Calculated properties

Calculations on Cl transfer from TiCpCl3* to AlH(CH3)2* to form TiCpCl2* and AlH(CH3)2Cl* on Al-terminated Al3Ti(110) with r²SCAN+rVV10//rev-vdW-DF2 (remark: this method puts whole depositions too far uphill; may include the slab's own magnetism) yield a ΔEr (each adsorbed species calculated separately) of -0.99 eV.

With PBEsol (partly with r²SCAN force constants) + T-matrix and Boltzmann transport, we obtain for Au on In's site in zinc-blende InP [F-43m] (charge -2, no free-carrier scattering, 1e20 defects/cm³) (remark: the same calculation in r2SCAN missed its lab check on dopants that give free carriers; the defect's scattering is probably a little low) a mean defect-induced phonon scattering rate at 0.5 THz of 0.076 ns⁻¹, a mean defect-induced phonon scattering rate at 1 THz of 13 ns⁻¹, a mean defect-induced phonon scattering rate at 1.5 THz of 40 ns⁻¹, a mean defect-induced phonon scattering rate at 2 THz of 41 ns⁻¹ and a mean defect-induced phonon scattering rate at 3 THz of 10 ns⁻¹.

With ωB97M-V//r²SCAN+rVV10, we obtain for the reaction O-H* + Ru(EtCp)(NC4H4) → O-Ru(EtCp)* + pyrrole (Ru(EtCp)(NC4H4) = (ethylcyclopentadienyl)(pyrrolyl)ruthenium) at a full inhibitor layer of acetic acid (bound by AcOH + OH* → C2H3O2* + H2O; 3.4 per nm²), less one molecule per cell, on amorphous SiO2 surface bearing 4.1 OH groups per nm² (1.45 nm² cell) (remark: not checked against measurements; one patch of a glass that a learned potential made; the slab has a lower form) a ΔETS (vs. separated reactants) of 0.45 eV, a reaction barrier from the adsorbed state of 1.50 eV, an inhibitor-induced shift in transition-state energy (inhibited minus uninhibited surface, each at its best site) of 0.77 eV, an energy of the adsorbed products relative to the separated reactants of 0.17 eV and a reaction energy to the fully separated products, referenced to the separated reactants of 0.84 eV.

Calculations on Si–O bond cleavage in Si(OH)F2-OSiH3 (a cluster model of SiO2) by H2O2 in aqueous solution with the reagent's O–O bond left intact (3 further explicit waters, etchant at 1 mol/L, associative path) with ωB97M-V/SMD//B3LYP-D4 (remark: this method missed its lab check) yield a Gibbs free energy of the product complex relative to the separated reactants at 25 °C of 52.1 kJ/mol.

With r2SCAN meta-GGA, we obtain for a Zn atom (bonded to 5 O; 3.78 Å from the defect) at an O vacancy holding two H (charge 0; as two H on metals; the missing O was bonded to 4 In; nearest metals In at 2.1 Å, In at 2.3 Å, In at 2.3 Å, In at 2.5 Å and Zn at 3.5 Å) in underdense amorphous InGaZnO4 of density 5.53 g/cm³ (remark: not checked against measurements; a learned potential made the glass; the structure isn't a minimum in HSE06; with the core hole its sign may differ) an initial-state chemical shift of the Zn 1s binding energy from its mean in the defect-free film of -0.02 eV and an initial-state zinc 1s core-electron binding energy minus that of the same atom without the defect of -0.05 eV.

Calculations on solid Zr(C16H22Si)Cl2 (C16H22Si has SMILES CC(C)(C)c1c[cH-]c([Si](C)(C)c2ccc[cH-]2)c1) (molecular crystal, space group P21/c, 4 formula units per primitive cell, an ordered model of a disordered crystal) with rev-vdW-DF2 yield a density ρ of 1.532 g/cm3 and a lattice parameter along the unique axis of 12.468 angstrom.

Calculations on an Ag-for-Zr substitution in ZrO2 (zirconium dioxide) [#137] with DD-RSH-CAM (remark: less sure for a partly filled d or f shell) yield an ε(+/0) − Ev of 1.51 eV, an Ec − ε(+/0) of 5.16 eV, an ε(2−/3−) − Ev of 2.74 eV and an Ec − ε(2−/3−) of 3.92 eV.

With r²SCAN (VASP), we obtain for interstitial Na at the extrinsic stacking fault on (111) in GaAs [F-43m] (charge +1, relative to its lowest site in the bulk on the polar fault's lower-energy side) (remark: not checked against measurements; uncertain by about 0.005 eV from the potential step across the fault) a relative energy of the site coordinated by 4 As, 0.4 Å from the fault centre towards the cation-terminated face of 0.143 eV, a site energy at 0.4 Å from the fault center toward the anion face, next to 4 Ga and 6 As of -0.027 eV, a relative energy of the site coordinated by 3 As and 3 Ga atoms, 3.2 Å from the fault centre towards the cation-terminated face of -0.435 eV, a relative energy of the site coordinated by 4 Ga and 6 As atoms, 6.2 Å from the fault centre towards the cation-terminated face of -0.016 eV and an E_site (9.4 Å from the fault midplane toward the anion face, neighbors: 4 As) of 0.166 eV.

Calculations on the splitting of surface-bound CH3C(O)2CHC(CH3)O into surface-bound acac and one O adatom on the (10-15) face of ruthenium (acac: acetylacetonate) with r²SCAN+rVV10//rev-vdW-DF2 (remark: the same calculation in rev-vdW-DF2 missed its lab check) yield a transition-state energy relative to the adsorbed reactant of 0.73 eV.

With r²SCAN+rVV10, we obtain for B-doped wurtzite AlN with B on 4.17% of cation sites ((0001) film at 0% biaxial strain, one quasi-random Al46B2N48 cell, single domain) (remark: not checked against measurements) a piezoelectric tensor element e33 of 1.47 C m⁻², a piezoelectric tensor element e31 of -0.57 C m⁻², a piezoelectric tensor element e15 of -0.27 C m⁻² and an e31,f of -0.98 C m⁻².

With ωB97M-V/SMD//B3LYP-D4, we obtain for the second saddle point along the reaction path for Ge–O bond rupture by H3PO4 in water-solvated Ge(OH)2F-OGe(OH)3 (cluster model for GeO2) (3 further explicit waters, etchant at 1 mol/L, associative path; at this point: H transfer) a Wiberg bond index of the Ge–O bond to the leaving group of 0.43, an intrinsic atomic orbital (IAO) charge on the Ge center of 1.79 e and a net atomic charge of the leaving O from IAO population analysis of -0.86 e.

Calculations on gaseous CFClBr2 (name: dibromochlorofluoromethane) with ωB97X-D3(BJ) yield a chlorine–carbon–fluorine angle of 109 deg.

With RPBE at r²SCAN's lattice, we obtain for the Bi–N complex (Bi_Si–N_i) in c-silicon (charge +2, Cs symmetry, local vibrational mode: the 3rd highest of 3, mostly of atoms other than the defect's N) a harmonic mode frequency ω (64-site supercell, Brillouin zone sampled at one point) of 534 1/cm.

Calculations on a Ga dangling bond (backed by two As and one O) near the interface of Al2O3 on cation-terminated In0.5Ga0.5As(001) (0.5 Å into the In0.5Ga0.5As from interface 2, the lower cation-terminated (001) face of In0.5Ga0.5As against Al2O3, total charge 0, reaction: among the atoms of Ga• + HF, a step that breaks In-As, In-F, Al-O and O-H and forms Ga-F, In-H and Al-F) with r²SCAN+rVV10 (remark: one path at one site in one model; the products have a lower arrangement; not checked against measurements) yield a final-state energy, EFS, with the bare neutral dangling bond and HF in the gas phase as the energy zero of -0.36 eV.

With rev-vdW-DF2, we obtain for solid C8H12GeO8 (SMILES CC(=O)[O][Ge]([O]C(C)=O)([O]C(C)=O)[O]C(C)=O) (molecular crystal, space group P-421c, 2 formula units per primitive cell, hypothetical packing copied from the Si analogue) (remark: this method missed its lab check on differences between like compounds; melting and decomposition are ignored; this functional's sublimation energies depend on the pseudopotentials) a log₁₀(P_sat/Pa) at 25 °C of -3.8, a log₁₀(P_sat/Pa) at 100 °C of 0.1, a log₁₀(P_sat/Pa) at 150 °C of 2.0, a log₁₀(P_sat/Pa) at 200 °C of 3.4 and a temperature for a sublimation pressure of 1 Torr of 427 K.

Calculations on a Li-for-Si substitution in 3C-silicon carbide (neutral, 3 unpaired electrons, 1e20 defects/cm³) with HSE06 (partly with r²SCAN force constants) + T-matrix and Boltzmann transport (remark: the same calculation in r2SCAN missed its lab check; leaves out scattering by the defect's spin or reorientation; may not be converged in the phonon mesh; the change in the bonds probably reaches beyond the atoms calculated; from a small supercell, whose images affect the defect strongly) yield a 300 K lattice thermal conductivity with phonon MFPs boundary-limited to 20 nm of 29.1 W/(m·K), a 300 K lattice thermal conductivity with phonon MFPs boundary-limited to 100 nm of 61.7 W/(m·K) and a 300 K lattice thermal conductivity with phonon MFPs boundary-limited to 1000 nm of 108 W/(m·K).